optPBE-vdW predicts that the Ta(Nb) defect (site 2 of 2) in Mo1 N6 Nb2 Zr3 (space group P3m1, No. 156) (1 in 8) (remark: doubtful: it includes the strain energy of another functional's geometry) has a substitution energy of 0.13 eV.
HSE06 gives a neutral As vacancy (next to 3 Al and 1 In) in InAl3As4 (space group I212121) (32-atom cell, from the pure elements) (remark: doubtful: it includes the strain energy of another functional's geometry) a formation energy of 3.86 eV.
HSE06 predicts that the (110) face of Ba2 Zn1 (space group I4/mmm, No. 139) (5.7 Å film) has a computed band gap of 0.00 eV.
PBEsol predicts that the Hf(Mg) defect in C1 Mg1 N2 (space group R-3m, No. 166) (1 in 16) has a computed widest gap near the Fermi level of 3.117 eV and a computed gap between filled and empty levels of 0.000 eV.
r²SCAN+rVV10 predicts that the neutral Nb(Ni) defect in C14 Nb2Ni3Si (36-atom cell) has a density of states within about 0.4 eV of the Fermi level of 1.070 states/eV per atom.
HSE06 gives W substituting for Mo in Zr2MoCu (space group Fm-3m) (1 in 8) a density of states within about 0.4 eV of the Fermi level of 0.574 states/eV per atom.
r2SCAN predicts that the (110) face of Ca2 O7 V2 (space group C2/m, No. 12) (11.2 Å film) has an electron affinity of 3.36 eV.
HSE06 predicts that the In(Cd) defect (next to 3 S and 1 Te) in Cd2 S3 Te3 Zn4 (space group P3m1, No. 156) (1 in 8) (remark: doubtful) has a net spin moment of the cell of 0.499 μB and a largest spin moment on one atom of 0.149 μB.
PBEsol predicts that In3 Ir1 (space group Cmcm, No. 63) has a formation energy of -0.16 eV per atom.
r2SCAN predicts that the (110) face of Hf3 Mg1 N1 (space group Cmcm, No. 63) (9.4 Å film) has a surface energy of 2.21 J/m².
PET-OMAD-S (machine-learned potential) predicts that As3 Pd4 Sr2 (space group I-4m2, No. 119) has a bulk modulus of 92 GPa.
vdW-DF-cx gives the Mg(Zn) defect (site 1 of 4) in Co1 Ir1 Zn6 (space group Pmm2, No. 25) (1 in 24) a density of states within about 0.4 eV of the Fermi level of 0.436 states/eV per atom.
PBEsol predicts that the (311) surface of Po (space group Pm-3m) (8.0 Å film) has a density of states within about 0.2 eV of the Fermi level of 0.374 states/eV per atom.
HSE06 predicts that a neutral Pt vacancy (next to 8 Al, 5 Pt and 1 Ru) in RuRhPt2Al4 (space group P4mm) (32-atom cell) has a density of states within about 0.4 eV of the Fermi level of 0.218 states/eV per atom.
r²SCAN+SOC gives Se substituting for As in Al4N2PAs (space group P3m1) (1 in 4) a density of states within about 0.4 eV of the Fermi level of 0.126 states/eV per atom.
SevenNet-l3i5 (machine-learned potential) gives Ge3 La1 Pt1 (space group I4mm, No. 107) a volume of 20.7 Å³ per atom.
r2SCAN predicts that the Ge(Ga) defect in Ga3 La1 Ru2 (space group P6/mmm, No. 191) (1 in 18) has a substitution energy of 0.19 eV.
PET-OMat-S (machine-learned potential) predicts that the neutral Al(Co) defect (site 1 of 2) in Al5 Co4 V1 (space group P4/mmm, No. 123) (40-atom cell, from the pure elements) has a formation energy of 1.78 eV.
LDA predicts that the neutral V(N) defect (site 4 of 4) in As1 Ga5 N4 (space group R3m, No. 160) (30-atom cell, from the pure elements) (remark: doubtful: it includes the strain energy of another functional's geometry) has a formation energy of 1.78 eV.
r2SCAN predicts that ScPb (space group Pnma) has a volume of 25.2 Å³ per atom.
HSE06 gives In substituting for Tl in KTlO2 (space group R-3m) (1 in 13) (remark: doubtful: it includes the strain energy of another functional's geometry) a substitution energy of -2.46 eV.
r2SCAN gives the neutral V(S) defect (site 2 of 5) in Cd8 S5 Te3 (space group Cm, No. 8) (32-atom cell) a computed widest gap near the Fermi level of 0.775 eV and a computed gap between filled and empty levels of 0.775 eV.
HSE06 gives a vanadium-for-Si substitution in beta-SiC (3.7% V) a computed gap between filled and empty levels of 1.392 eV, a net spin moment of the cell of 1 μB and a largest spin moment on one atom of 1.009 μB.
r2SCAN gives a (101) film of Ga2 Ni2 Sr1 (about 12 Å thick (on the ordered crystal's own axes), with Al for the outermost Ga) a work function of 4.18 eV.
DD-PBE0 predicts that the neutral V(O) defect (site 1 of 2) in C1 Li1 O2 (space group P21/c, No. 14) (32-atom cell) (remark: doubtful) has a computed widest gap near the Fermi level of 5.494 eV.
r2SCAN predicts that the (110) face of MnP-type PdSi (space group Pnma, No. 62) (7.3 Å film) has a work function of 4.67 eV.
PBEsol gives SrRhCoAs2 (space group I-4m2) a lattice constant a of 3.922 Å, a lattice constant c of 11.96 Å, a density of 7.209 g/cm³, a mean distance to the nearest neighbour of 2.548 Å and a shortest distance between two atoms of 2.379 Å.
TASK gives the Au(Se) defect (site 2 of 2) in O2 Se1 (space group Pmc21, No. 26) (1 in 8) a net spin moment of the cell of 1.001 μB and a largest spin moment on one atom of 0.348 μB.
PBEsol gives SrMgZn2Ge2 (space group P-3m1) an elastic constant C33 of 59.17 GPa, an elastic constant C44 of 31.52 GPa, a Poisson's ratio (Hill average) of 0.280, a longitudinal speed of sound in a polycrystal of 4.205 km/s, a transverse speed of sound in a polycrystal of 2.324 km/s and an elastic Debye temperature of 283.2 K.
PBEsol+DMFT predicts that the Mn(Co) defect in Co1 Mo3 (space group Pm-3n, No. 223) (1 in 8) has a largest lasting moment of a d shell in the paramagnet of 1.592 μB and a largest instantaneous moment of a d shell of 2.518 μB.
r2SCAN predicts that a neutral Ni vacancy in Hf2NiSi3 (space group Fmmm) (36-atom cell) has a density of states within about 0.4 eV of the Fermi level of 0.250 states/eV per atom.
r²SCAN+rVV10 predicts that the Pb(Ir) defect in a sheet of F1 Ir1 S1 (1 in 12) (remark: doubtful) has a work function of 5.47 eV.